{"compound": "NiCrC₂O₆", "space_group": "R3̄, rhombohedral", "method": "PET-OMat-S (machine-learned potential)", "frequency of the lowest Γ-point optical mode (negative values denote imaginary frequencies) [cm-1]": -98.06}